Calculated properties

According to PBEsol, FeCuSi [P63/mmc] (remark: not the ground state) has a N(E) within ~0.2 eV of EF of 0.622 states/eV per atom, a spin polarisation near the Fermi level of -31.61 %, a G_VRH of 63.50 GPa, a modulus of elasticity (Hill average) of 171.7 GPa, a C11 of 286.4 GPa and a C12 of 201.0 GPa.

At the PBEsol level, tetragonal Ba₂Ni₄In₃Ga [P4̄m2] shows a volume of 21.0 Å^3/atom.

According to GAM, tetragonal Lu₄FeZn₃ [P4/mmm] has a volume of 21.5 Å^3/atom.

At the r2SCAN+rVV10 level, rhombohedral VMo₂C₂ [R3̄m] shows a heat of formation of -0.30 eV per atom.

At the mBEEF level, rhombohedral Mg₄ZnSeTe₄ [R3m] shows a theoretical direct gap Eg,dir of 2.197 eV.

According to r2SCAN, tetragonal Au₅NiAs [P4/mmm] has a volume of 17.7 Å^3/atom.

At the HSE06 level, Sr2CN2H2 [P-3m1] shows an a of 4.055 angstrom, a unit-cell edge length c of 8.356 angstrom, a crystallographic density Dx of 3.031 g/cc and an average nearest-neighbour interatomic distance of 1.956 angstrom.

According to MACE-MPA-0 (machine-learned potential), Ba4RuAu [C2/m] has a lowest zone-centre optic mode frequency (negative when imaginary) of 29.60 cm-1.

According to optB88-vdW, tetragonal Y₄Hf₃ [I4/mmm] (+2% (001) biaxial strain) has a theoretical band gap of 0.00 eV.

At the rev-vdW-DF2 level, rhombohedral Sc₂Rh₄ZnAl [R3̄m] shows a N(E) within ~0.2 eV of EF of 0.336 states/eV per atom.

At the rev-vdW-DF2 level, orthorhombic arsenic trisulfide (As₂S₃) [Pnma] (lattice parameters set to As₂Se₃ values) shows a mh* (harmonic average over directions) of 0.944 mₑ.

According to optB88-vdW, Ba2PbWO6 [C2/m] has a G_VRH of 27.27 GPa, a modulus of elasticity (Hill average) of 75.45 GPa, a Poisson's ratio νH in the Hill approximation of 0.384, an aggregate compressional wave velocity VP of 4.344 km/s and a transverse sound velocity vt of the polycrystalline aggregate of 1.887 km/s.

According to r2SCAN+rVV10, beta-lead(II) oxide [Pbcm] ([010] axis strained uniaxially by -1%) has a 50th-percentile optical transition energy of 5.278 eV, an energy difference ΔE with respect to the unstrained lattice of 0.343 meV per atom and a tension-positive uniaxial stress of -0.396 GPa.

According to LDA, cubic MnCo₂Ge [Fm3̄m] (+3% biaxial strain parallel to (001), zero out-of-plane strain) has an orbital moment m_orb of the most strongly magnetic element of 0.019 μB, an energy difference ΔE with respect to the unstrained lattice of 30.13 meV per atom and an average in-plane stress (σxx + σyy)/2 (tensile > 0) of 13.63 GPa.

According to r2SCAN, orthorhombic silver dicyanamide (AgC₂N₃) [Cmcm] ([001] axis strained uniaxially by -1%) (remark: doubtful) has an a of 3.541 angstrom.

According to GW (G0W0@HSE06), triclinic Ge₄Zn₂O₄Br₃Cl [P1] has a theoretical direct gap Eg,dir of 3.983 eV.